DFT results

1. monoclinic zirconium dioxide in P21/c, complex formed by nitrogen replacing oxygen and aluminum replacing zirconium (N_O–Al_Zr), charge -1, spin 1/2, on the O site with 3 Zr at a mean 2.09 Å, about C1 symmetry, nucleus: Zr with 6 O at 2.05 to 2.31 Å and 1 N at 2.22 Å, 2.22 Å from the atom with the most spin: r2SCAN on HSE06 geometries (remark: this charge is never the stable one; the isotropic part lacks core polarization; in a test radical the isotropic part was over 25% off the all-electron value) axial ⁹¹Zr hyperfine coupling b (A∥ = a + 2b) -0.53 MHz
2. ordered Hf0.5Zr0.5O2 in Pc, complex formed by nitrogen replacing oxygen and lanthanum replacing hafnium (N_O–La_Hf), polar orthorhombic phase, Hf and Zr in alternate (001) planes, charge +1, spin 1/2, on the O site with 2 Hf and 2 Zr at a mean 2.19 Å, about C1 symmetry, nucleus: Zr with 7 O at 2.00 to 2.38 Å and 1 N at 2.15 Å, 2.15 Å from the atom with the most spin: PBEsol on HSE06 geometries (remark: this charge is never the stable one; the isotropic part lacks core polarization) axial ⁹¹Zr hyperfine coupling b (A∥ = a + 2b) -0.47 MHz